First-principles data

Crystal  System  Theory  Remark  Activation barrier (from the adsorbed state) [eV]  Transition-state energy (relative to the separated reactants) [eV]  Reverse barrier (from the adsorbed products) [eV]  Overall barrier (largest rise from any state to a later one, desorption included) [eV]
(101) surface of α-cristobalite SiO2 with 4.9 Q³ silanols per nm²  reaction Zr-O-H* + LaCp3 → Zr-O-La(C5H5)2* + CpH (next cycle's ligand exchange; following O-H* + ZrCl4 → O-ZrCl3* + HCl and then O-ZrCl3* + H2O → O-ZrCl2(OH)* + HCl and then O-ZrCl2(OH)* + H2O → O-ZrCl(OH)2* + HCl and then O-ZrCl(OH)2* + H2O → O-Zr(OH)3* + HCl; the grafted Zr is bonded to one O and one OH of the surface), calculated in a cell of 1.63 square nanometers  r2SCAN+rVV10  this method missed its lab check on barriers  0.68  -0.85  0.57  0.98